DFT results

Task: estimate the SevenNet-0 (machine-learned potential) result for Al1 Mo6 Pt1 (P-4m2) ([100] axis strained uniaxially by +3%).
Answer: volume 16 Å³/atom

Task: estimate the MACE-MPA-0 (machine-learned potential) result for N3 Nb1 Ti1 Zr1 (Imm2) (+1.6% isotropic strain within the (001) plane).
Answer: volume 11 Å³/atom

Q: What does r2SCAN give for TaNbC2 (P4/mmm)?
A: The volume is 11 Å³/atom.

Task: estimate the optB88-vdW result for Ge2 Pb1 Si1 (P-4m2).
Answer: volume 28 Å³/atom